Task: estimate the r²SCAN molecular dynamics result for the recoil ejection of N from the surface of initially bare cubic TaN(100), then modified (N replaced by O: 5.2 per nm²) (kick along the outward normal to the N atom, which has 4 N-Ta bonds to the surface and lies 2.38 Å below the highest atom, 0.77 nm² cell at 0 K, one trajectory after a recoil of 11.41 eV).
Answer: rise of the N (at 4.39 fs) 0.54 Å, rise of the N (at 9.15 fs) 1.06 Å, rise of the N (at 14.41 fs) 1.56 Å, rise of the N (at 20.74 fs) 2.02 Å, rise of the N (at 30.18 fs) 2.53 Å and rise of the N (at 42.77 fs) 3.06 Å